Q: What does PBE give for Ag2NiSn (space group Pmm2) (+3% biaxial strain in the (001) plane)?
A: The density of states within about 0.2 eV of the Fermi energy is 0.541 states/eV per atom, the strain-induced change in total energy is 8.757 meV per atom and the mean in-plane normal stress in the tension-positive convention is 2.698 GPa.

Task: estimate the rev-vdW-DF2 result for MoZr2Se6 (space group C2/m) (remark: not the ground state).
Answer: density of states within about 0.2 eV of the Fermi energy 0.544 states/eV per atom, electron spin polarization in an energy window around E_F 13.24 % and largest local magnetic moment (spin contribution) 0.833 μ_B

Task: estimate the r²SCAN result for Zr3VC2N2 (space group R3m).
Answer: density of states within about 0.2 eV of the Fermi energy 0.344 states/eV per atom

Task: estimate the r²SCAN result for L10 PdZn.
Answer: density of states within about 0.2 eV of the Fermi energy 0.209 states/eV per atom and ⟨v_F⟩ 10.69 10⁵ m/s

Task: estimate the r²SCAN result for TaNbC2 (space group P4/mmm) (at 10 GPa).
Answer: density of states within about 0.2 eV of the Fermi energy 0.313 states/eV per atom and ⟨v_F⟩ 9.184 10⁵ m/s

Task: estimate the PBEsol result for TaNb2CN2 (space group Imm2) (+3% biaxial strain in the (001) plane).
Answer: density of states within about 0.2 eV of the Fermi energy 0.409 states/eV per atom, strain-induced change in total energy 33.06 meV per atom and mean in-plane normal stress in the tension-positive convention 15.90 GPa

Task: estimate the PBEsol result for AlIn3Sb2N2 (space group Cmm2) (at 3 GPa).
Answer: density of states within about 0.2 eV of the Fermi energy 0.255 states/eV per atom

Task: estimate the vdW-DF-C09 result for AuCo3In4 (space group P3m1).
Answer: density of states within about 0.2 eV of the Fermi energy 0.918 states/eV per atom, electron spin polarization in an energy window around E_F -52.49 % and largest local magnetic moment (spin contribution) 1.595 μ_B

Q: What does r²SCAN give for TaMoS2Se2 (space group P-6m2)?
A: The density of states within about 0.2 eV of the Fermi energy is 0.424 states/eV per atom.

Q: What does PBE give for ZrTi2MoN4 (space group R3m)?
A: The density of states within about 0.2 eV of the Fermi energy is 0.466 states/eV per atom.

Q: What does r²SCAN give for PtCuAsS2 (space group Cmc21) (remark: doubtful)?
A: The density of states within about 0.2 eV of the Fermi energy is 0.066 states/eV per atom.

Q: What does PBE give for TiMoN2 (space group P-6m2) (+1.5% uniaxial strain along [0001], other dimensions held)?
A: The density of states within about 0.2 eV of the Fermi energy is 0.459 states/eV per atom, the strain-induced change in total energy is 4.573 meV per atom and the axial stress under uniaxial loading (tensile positive) is 10.04 GPa.

Q: What does PBE give for ScCo3B2 (space group P6/mmm) (-0.75% biaxial strain in the (11-20) plane)?
A: The density of states within about 0.2 eV of the Fermi energy is 0.540 states/eV per atom, the strain-induced change in total energy is 1.609 meV per atom and the mean in-plane normal stress in the tension-positive convention is -3.424 GPa.

Q: What does LAK give for Nb2WMo2 (space group R-3m) (-2% biaxial strain in the (0001) plane)?
A: The density of states within about 0.2 eV of the Fermi energy is 0.477 states/eV per atom.

Q: What does PBEsol give for ZrTaTi2Si4 (space group Cmmm) (-1% uniaxial strain along [100])?
A: The density of states within about 0.2 eV of the Fermi energy is 0.574 states/eV per atom, the strain-induced change in total energy is 0.839 meV per atom and the axial stress under uniaxial loading (tensile positive) is -1.497 GPa.

Task: estimate the rev-vdW-DF2 result for a two-dimensional structure of HfMoS4 (+1.5% biaxial strain in its plane).
Answer: density of states within about 0.2 eV of the Fermi energy 0.552 states/eV per atom, strain-induced change in total energy 5.819 meV per atom and mean normal membrane stress (tension positive) 1.944 N/m

Q: What does LDA give for MoHfP2 (space group P-3m1) (+1.2% uniaxial strain along [11-20])?
A: The density of states within about 0.2 eV of the Fermi energy is 0.428 states/eV per atom.

Task: estimate the PBEsol result for Ti4CrC5 (space group R-3m) (-1.5% biaxial strain in the (0001) plane, other dimensions held).
Answer: density of states within about 0.2 eV of the Fermi energy 0.265 states/eV per atom, electron spin polarization in an energy window around E_F 9.17 % and largest local magnetic moment (spin contribution) 0.374 μ_B

Q: What does PBE give for rock-salt TiN (space group Fm-3m) (+3% biaxial strain in the (001) plane, other dimensions held)?
A: The density of states within about 0.2 eV of the Fermi energy is 0.464 states/eV per atom, the ⟨v_F⟩ is 6.544 10⁵ m/s, the strain-induced change in total energy is 34.30 meV per atom and the mean in-plane normal stress in the tension-positive convention is 17.53 GPa.

Task: estimate the WC result for KFe2BiAs (space group I4mm) (+0.75% biaxial strain in the (100) plane).
Answer: density of states within about 0.2 eV of the Fermi energy 0.468 states/eV per atom, electron spin polarization in an energy window around E_F 9.90 %, largest local magnetic moment (spin contribution) 2.092 μ_B, strain-induced change in total energy -0.101 meV per atom and mean in-plane normal stress in the tension-positive convention -0.051 GPa

Q: What does rVV10 give for NbReSe3Te (space group P3m1)?
A: The density of states within about 0.2 eV of the Fermi energy is 0.885 states/eV per atom.

Q: What does PBEsol give for rock-salt InN (space group Fm-3m) (+1.5% biaxial strain in the (001) plane) (remark: doubtful)?
A: The density of states within about 0.2 eV of the Fermi energy is 0.029 states/eV per atom.

Task: estimate the PBE result for a sheet of Ni2SeTe.
Answer: density of states within about 0.2 eV of the Fermi energy 1.356 states/eV per atom

Task: estimate the PBE result for rock salt CdTe (space group Fm-3m) (-1.5% uniaxial strain along [110]).
Answer: density of states within about 0.2 eV of the Fermi energy 0.436 states/eV per atom and ⟨v_F⟩ 5.464 10⁵ m/s